According to LDA, an I dopant on a Te site (I_Te) in monoclinic W3MoSe6Te2 (Cm, no. 8) (1/4 substitution) (remark: doubtful: it includes the strain energy of another functional's geometry) has a substitution energy of 0.56 eV.
According to r²SCAN, tetragonal Mn2GaGe(110) (I4mm, no. 107) (slab thickness = 7.7 Å) has an electronic DOS in a window of about ±0.2 eV centered on the Fermi energy of 0.454 states/eV per atom, a spin polarisation near the Fermi level of -15.03 % and a maximum local spin moment of 4.004 μ_B.
According to r²SCAN, a (0001) film of NiCu2Al2 (about 10 Å thick (on the ordered crystal's own axes), with In for the outermost Al) has an electronic DOS in a window of about ±0.2 eV centered on the Fermi energy of 0.598 states/eV per atom.
According to r²SCAN, the (110) surface of VAgAl2 (P4/mmm) (3.9 Å film) has an average nearest-neighbour interatomic distance of 2.615 Å, a slab thickness d between the centres of the outermost atoms of 2.193 Å and a separation of the closest pair of atoms of 2.412 Å.
At the GGA-PBEsol level, Li substituting for Zn in VZn3Ga3 (R-3m) (1 in 12) shows a substitution energy of -0.14 eV.
According to r2SCAN+rVV10, a neutral F vacancy (next to 2 V) in Rb2VF4 (I4/mmm) (28-atom cell) has a total spin magnetic moment of the cell of 1 μ_B and a maximum local spin moment of 2.493 μ_B.
At the r²SCAN level, a neutral Nb antisite on the Mo site (Nb_Mo) (next to 8 Mo) in tetragonal Ti2NbMo5 (I4/mmm, no. 139) (pure-element reservoirs, 32-atom supercell) shows a defect formation enthalpy ΔH_f of 0.06 eV.
According to r²SCAN, the neutral Sc vacancy (V_Sc) in hexagonal ScPt3Al2 (P6_3/mmc, no. 194) (supercell size: 48 atoms) has a mean radial displacement of the defect's first coordination shell (positive outward) of -0.019 Å and a maximum atomic displacement in the host lattice of 0.088 Å.
According to LDA, orthorhombic HfCoAl2(001) (Cmcm, no. 63) (slab thickness = 13.2 Å) has a workfunction of 4.15 eV.
At the HSE level, a (010) film of Rh3CuZn2 (parent-cubic {110} orientation, thickness of about 13 Å, with replacement of the outermost copper by silver) shows a workfunction of 4.87 eV.
At the r²SCAN level, a W dopant on a Pd site (W_Pd) in tetragonal TaPd (P4/nmm, no. 129) (with 12.5% tungsten) shows a length of lattice vector a of 3.273 Å, a lattice parameter c of 6.160 Å, an average distance from the impurity site to the 14 nearest atoms of 2.952 Å and a change in cell volume per atom of 0.669 %.
At the HSE level, the neutral Ga vacancy (V_Ga) in tetragonal MgPd4Zn2Ga (P4/mmm, no. 123) (pure-element reservoirs, 32-atom supercell) (remark: doubtful: it includes the strain energy of another functional's geometry) shows a defect formation enthalpy ΔH_f of 1.63 eV.
At the r²SCAN level, Mn3FeBC3 (Pm) shows a polycrystalline P-wave velocity of 7.117 km s⁻¹, a transverse wave speed c_T in a polycrystalline solid of 4.070 km s⁻¹ and a θ_D from elastic constants of 653.6 K.
According to r2SCAN+rVV10, monoclinic GeBiSbSe4 (Pm, no. 6) has a ρ_calc of 6.399 g/cc, an average nearest-neighbour interatomic distance of 2.776 Å, a length of lattice vector a of 6.985 Å, a unit cell dimension b of 4.030 Å, a lattice parameter c of 13.47 Å and a β angle of the conventional unit cell of 99.97 °.
According to r²SCAN, a neutral Rh vacancy in Rh2InP (Pmmn) (32-atom cell, from the pure elements) has a defect formation enthalpy ΔH_f of 1.80 eV.
According to HSE06+D3(BJ), CaThI6 (C2/m) has a calculated direct band gap of 3.609 eV and a directional harmonic mean hole mass ⟨1/m_h*⟩⁻¹ of 1.213 mₑ.
At the HSE level, a neutral interstitial Li atom (Li_i) in trigonal CsYCdBr6 (P312, no. 149) (supercell size: 27 atoms) (remark: doubtful: the cell's symmetry or starting geometry may have kept it from a lower structure) shows a calculated widest band gap in the vicinity of the Fermi level of 4.456 eV and a calculated highest occupied to lowest unoccupied eigenvalue gap of 0.000 eV.
According to r2SCAN+D3(BJ)-ATM, a S dopant on a Cl site (S_Cl) in monoclinic MgO8Cl2 (P2_1/c, no. 14) (1/8 substitution) has a total spin magnetic moment of the cell of 1 μ_B and a maximum local spin moment of 0.500 μ_B.
According to TPSS, triclinic CsRbK2PdPtTe4 (P1, no. 1) (remark: doubtful) has a CBM effective mass of 0.52 mₑ.
According to PET-MAD-S 1.6 (machine-learned potential), Zn substituting for In in BaCu3InS4 (Ama2) (1 in 4) has a substitution energy of -0.23 eV.
According to HSE06+D3(BJ), a P dopant on a Se site (P_Se) (site 3 of 5) in trigonal TiSn4S5Se5 (P3m1, no. 156) (1/15 substitution) has a substitution energy of 2.16 eV.
At the HSEsol level, orthorhombic Sr3AsSb (Pmmn, no. 59) shows a calculated energy band gap of 1.38 eV.
At the rVV10 level, monoclinic In2Te5 (diindium pentatelluride) (C2/m, no. 12) shows a heat of formation of -0.19 eV atom⁻¹. Experiment gives In2Te5 (phase not stated) a formation enthalpy of -175.3 kJ/mol (298.15 K).
According to HISS, rhombohedral CaPd2NiGa4(10-10) (R-3m, no. 166) (slab thickness = 3.6 Å) has a workfunction of 4.10 eV.
According to r²SCAN, cubic Au2Al(110) (Fm-3m, no. 225) (slab thickness = 12.7 Å) has a workfunction of 4.75 eV.
At the GGA-PBEsol level, the neutral Ni vacancy (V_Ni) in tetragonal Ti2Ni (I4/mcm, no. 140) (24-atom supercell, Ni-rich conditions) shows a defect formation enthalpy ΔH_f of 2.16 eV.
According to r2SCAN+D3(BJ), monoclinic Bi2Te2Se (C2/m, no. 12) has a volume of 33.0 Å³ per atom.
According to MACE-MPA-0 (machine-learned potential), the neutral Bi vacancy (V_Bi) in a sheet of Bi2S2Se (pure-element reservoirs, 35-atom supercell) has a defect formation enthalpy ΔH_f of 2.68 eV.
At the r2SCAN+rVV10 level, the neutral Ga vacancy (V_Ga) in tetragonal RhZn2Ga (P4/mmm, no. 123) (supercell size: 32 atoms) shows an electronic DOS in a window of about ±0.4 eV centered on the Fermi energy of 0.400 states/eV per atom.
According to r²SCAN, a Rh dopant on a Zn site (Rh_Zn) (site 2 of 3) in 6H-zinc sulphide (1/18 substitution) has a substitution energy of 2.57 eV.
At the TASK level, As substituting for Te (site 1 of 2) in Cd5Se3Te2 (Cm) (1 in 6) (remark: doubtful: the moment doesn't fit the electron count, so bands are partly filled on this k-mesh) shows a total spin magnetic moment of the cell of 0.556 μ_B and a maximum local spin moment of 0.074 μ_B.
According to HSE06+BSE, monoclinic fergusonite lutetium niobate (remark: doubtful) has a binding energy of the lowest Q = 0 exciton of 0.838 eV, a photon energy of the first optically allowed exciton resonance of 4.975 eV and an index of refraction at 589 nm (excitons included) of 2.237.